First-principles data

Crystal	Symmetry	Case	Functional	Work function [eV]
Sc<sub>2</sub>CoAl<sub>3</sub>	P6<sub>3</sub>/mmc	(11-20) surface	r²SCAN	3.87
YZrOs<sub>4</sub>	P6<sub>3</sub>mc	(11-20) surface	r²SCAN	4.15
VMo<sub>2</sub>B<sub>4</sub>	Immm	(121) surface	r²SCAN	4.71
Mo<sub>2</sub>Tc<sub>2</sub>C<sub>3</sub>	P6<sub>3</sub>/mmc	(20-27) surface	r²SCAN	4.37
Zr<sub>6</sub>RuO	P-1	(213) surface	r²SCAN	3.42
La<sub>3</sub>BeCN<sub>2</sub>	P4/mmm	(210) surface	r²SCAN	2.13
PdTe2	P-3m1	(0001) surface	r²SCAN+rVV10	4.88
Ti<sub>2</sub>TaPbC<sub>2</sub>	P6<sub>3</sub>/mmc	(0001) surface	r²SCAN	4.63
CsRbPdGe<sub>2</sub>	Pmma	(100) surface	r²SCAN+rVV10	2.22
CaGa<sub>4</sub>	I4/mmm	(101) surface	r²SCAN	3.28
V2Mo4N7	P63/mcm	(0001) surface	r²SCAN	3.25
Zr2SiAsSe2	P21/m	(001) surface	r²SCAN	4.71
TiRu<sub>4</sub>Ga<sub>5</sub>	P-3m1	(11-20) surface	r²SCAN	4.44
thorium monosilicide (ThSi)	Fm-3m	(100) surface	r²SCAN+rVV10	4.03
Fe<sub>3</sub>Pt	Pm-3n	(111) surface	r²SCAN+rVV10	4.34
Ta<sub>4</sub>PtZn<sub>2</sub>	P6<sub>2</sub>22	(20-21) surface	r²SCAN	4.32